Computed values

r2SCAN predicts that SnSc2SeS3 [Cm, no. 8] has a hole eff. mass (directional harmonic avg.) of 0.585 m_e, a frequency of the highest optical mode at Γ in the computed cell of 317.0 cm^-1 and a formation energy referenced to the C2/m phases of Sc2SnSe4 and Sc2SnS4 of -3.473 meV atom⁻¹. r2SCAN+D3(BJ) gives MgH4O2I2 [C2/m] a hole eff. mass (directional harmonic avg.) of 0.936 m_e. r2SCAN+D3(BJ) predicts that Al4Se4BrClI2 [P1, no. 1] (remark: doubtful) has a hole eff. mass (directional harmonic avg.) of 0.723 m_e. LDA predicts that GaAl4P5 [I-4m2] has a hole eff. mass (directional harmonic avg.) of 0.316 m_e. LDA gives Nb2Li2Se3S [P3m1, no. 156] a hole eff. mass (directional harmonic avg.) of 0.626 m_e, a VRH shear modulus G of 57.12 GPa, a Young's modulus (Voigt–Reuss–Hill average) of 138.9 GPa, a c11 of 182.1 GPa and a c12 of 47.60 GPa. WC predicts that GaLiC [F-43m, no. 216] has a hole eff. mass (directional harmonic avg.) of 0.261 m_e, a VRH shear modulus G of 121.4 GPa, a Young's modulus (Voigt–Reuss–Hill average) of 277.4 GPa, a c11 of 329.6 GPa and a c12 of 29.28 GPa. LDA gives AlGaPSb [I212121, no. 24] a hole eff. mass (directional harmonic avg.) of 0.168 m_e. MS1 gives AlInS2 [Cm, no. 8] a hole eff. mass (directional harmonic avg.) of 0.404 m_e. TASK predicts that AlNaS2 [I-42d, no. 122] (remark: doubtful) has a hole eff. mass (directional harmonic avg.) of 0.980 m_e. rVV10 predicts that PtTeF2 [P21/m, no. 11] has a hole eff. mass (directional harmonic avg.) of 0.903 m_e, a VRH shear modulus G of 21.53 GPa, a Young's modulus (Voigt–Reuss–Hill average) of 57.19 GPa and a VRH Poisson's ratio of 0.328. PBEsol+U predicts that zinc metaborate [C2/c, no. 15] has a hole eff. mass (directional harmonic avg.) of 2.595 m_e, a VRH shear modulus G of 86.15 GPa, a Young's modulus (Voigt–Reuss–Hill average) of 219.5 GPa, a VRH Poisson's ratio of 0.274 and a polycrystalline longitudinal sound velocity of 7.658 km/s. LDA gives AlZn2AgS4 [I-42m, no. 121] a hole eff. mass (directional harmonic avg.) of 0.510 m_e. HISS+SOC predicts that Hf2Ti2N4SO [Amm2] has a hole eff. mass (directional harmonic avg.) of 0.596 m_e and a frequency of the highest optical mode at Γ in the computed cell of 887.5 cm^-1. rVV10 gives Si2Sb2Te3Se3 [P1] a hole eff. mass (directional harmonic avg.) of 0.385 m_e, a VRH shear modulus G of 13.45 GPa, a Young's modulus (Voigt–Reuss–Hill average) of 34.76 GPa, a frequency of the highest optical mode at Γ in the computed cell of 486.2 cm^-1, a formation energy referenced to the R-3 phases of SiSbTe3 and SiSbSe3 of 4.247 meV atom⁻¹ and a VRH Poisson's ratio of 0.292. LDA gives ZnMgO2 [R3m, no. 160] ((0001)-plane biaxial strain: +1%) (remark: doubtful) a hole eff. mass (directional harmonic avg.) of 0.719 m_e. r2SCAN+D4 predicts that Ga4BAs5 [R3m] (remark: doubtful: the gap is so narrow that the bands may be inverted) has a hole eff. mass (directional harmonic avg.) of 0.119 m_e. r2SCAN gives Cs2PoBr5Cl [I4mm, no. 107] a hole eff. mass (directional harmonic avg.) of 1.776 m_e, a frequency of the highest optical mode at Γ in the computed cell of 240.5 cm^-1 and a formation energy referenced to the Fm-3m phases of Cs2PoBr6 and Cs2PoCl6 of 2.454 meV atom⁻¹. PBEsol predicts that LiPbIrH6 [F-43m] (remark: doubtful) has a hole eff. mass (directional harmonic avg.) of 1.808 m_e. PBEsol gives Na2HPS4 [P1, no. 1] a hole eff. mass (directional harmonic avg.) of 1.553 m_e, a VRH shear modulus G of 5.29 GPa, a Young's modulus (Voigt–Reuss–Hill average) of 13.99 GPa, a VRH Poisson's ratio of 0.322 and a polycrystalline longitudinal sound velocity of 3.234 km/s. r2SCAN gives Li2NaBN2 [I4/mmm, no. 139] (remark: doubtful) a hole eff. mass (directional harmonic avg.) of 1.063 m_e. LDA predicts that BaSiSe3 [C2/m, no. 12] has a hole eff. mass (directional harmonic avg.) of 1.062 m_e. PBEsol predicts that zirconium orthogermanate [Pmn21, no. 31] has a hole eff. mass (directional harmonic avg.) of 1.771 m_e, a VRH shear modulus G of 105.6 GPa, a Young's modulus (Voigt–Reuss–Hill average) of 272.5 GPa, a VRH Poisson's ratio of 0.290 and a polycrystalline longitudinal sound velocity of 7.920 km/s. r2SCAN+D3(BJ)-ATM gives SnGeSiO6 [P312, no. 149] (remark: doubtful) a hole eff. mass (directional harmonic avg.) of 2.985 m_e. GLLB-SC predicts that GaAlN2 [P3m1] (at 12 GPa) has a hole eff. mass (directional harmonic avg.) of 0.839 m_e.